{"compound": "monoclinic Hg3Cs2Cl8", "space_group": "C2/m", "method": "r2SCAN+rVV10", "conduction-band density-of-states effective mass [m₀]": 0.71, "CB effective density of states at 300 K [cm⁻³]": 1.5e+19, "gap to the next-higher conduction band [eV]": 0.65, "effective mass (holes) [m₀]": 3.6, "m_h* (DOS) [m₀]": 8.1, "valence band effective density of states N_v at 300 K [cm⁻³]": 5.7e+20}